First-principles data

Si dangling bond back-bonded to three C atoms near the SiO₂/4H-SiC(11̄00) interface, 0.2 Å into the 4H-SiC from interface 1, total charge 0, reaction: Si• + H2O → Si-OH + H by HISS (remark: one path at one site in one model; the products have a lower arrangement; not checked against measurements) → final-state energy, E_FS, with the bare neutral dangling bond and H₂O in the gas phase as the energy zero 0.29 eV
amorphous GeSe2, one CH4 molecule, at one cell's lowest site, centred 3.43 Å from the nearest atom of the undisturbed glass, closest contact H to Se 2.87 Å, at rest by r²SCAN+rVV10 (remark: a learned potential made the glass) → ω_harm of the guest (highest mode, fixed host) 3140 cm-1, 2nd highest harmonic frequency of the guest (host atoms fixed) 3130 cm-1, 3rd highest harmonic frequency from the guest-only partial Hessian 3110 cm-1, 4th highest harmonic vibrational wavenumber of the guest in the rigid glass 3000 cm-1, 5th highest harmonic vibrational wavenumber of the guest in the rigid glass 1540 cm-1, 6th highest harmonic vibrational wavenumber of the guest in the rigid glass 1530 cm-1
a-In-W-Zn-O (In:W:Zn = 3:1:2) containing an H_i defect, 155-atom cell, configuration 5, Fermi energy at the conduction band edge, ½H₂ reference by HSE06 (relaxed in HSE06) (remark: a learned potential made the glass; not checked against measurements) → formation energy at the most stable site in charge state +1 -0.58 eV, defect formation energy at the lowest-energy site (q = -1, only the hydride counted for q = -1) -0.05 eV
CH₃CHCH₂ adsorbed on the Al(CH₃)-precovered (5.9 nm⁻²), Al/Rh-terminated RhAl(110) surface, A = 1.01 nm² by rev-vdW-DF2 (remark: this method missed its lab check on clean surfaces; it binds differently on the clean surface) → change in adsorption energy relative to the clean surface (positive = weaker binding) 0.83 eV
baddeleyite-type hafnia, substitutional Cd impurity at the Hf site, charge 0, atom: Cd with 6 O at 2.14 to 2.42 Å, part of the defect by r²SCAN → net Bader charge on Cd in the ground state 1.34 e
W(110)–amorphous Al₂O₃–W(110) junction with O added at an areal density of 6.2 nm⁻², Al atom (bonded to 4 O at 1.75 to 1.88 Å and 1 H at 1.80 Å; bonded to the added H; 2.8 Å into the amorphous Al2O3 from the electrode's outer plane) at H on O's site (1.5 Å into the amorphous Al2O3 from the electrode's outer plane) in a stack by r²SCAN ΔSCF (remark: atoms' shifts narrowly missed their lab check; one small model of the interface; the stack has a lower, rebuilt form; includes a wider rearrangement of the stack; atoms move off their sites; the frozen core made Al's shifts 12% off in test molecules) → ΔE_B(Al 2p) relative to the same atom in the defect-free system -0.25 eV
HfSiO4 in I41/amd, F on O's site next to a vacancy of O, charge -1, atom: O with 1 Si at 1.75 Å and 2 Hf at 2.10 to 2.21 Å, 4.8 Å from the defect by HSE06 ΔSCF on r²SCAN geometries (remark: such values missed their lab check) → O 1s core-level shift relative to the perfect crystal -1.16 eV
β-silicon nitride, N vacancy neighboring a substitutional O impurity at the N site, N sites: CN = 3 to Si, d_avg = 1.73 Å, and CN = 3 to Si, d_avg = 1.74 Å, M = 0 μB (q = 0), 1 μB (q = -1), metastable at q = -1 by r²SCAN (remark: from an extrapolated curve; such barriers missed their lab check, and real ones can be far lower) → classical e⁻ capture barrier (CCD curve crossing, q_initial = 0) 0.03 eV, classical barrier for hole capture at charge state -1 (configuration-coordinate diagram) 2.28 eV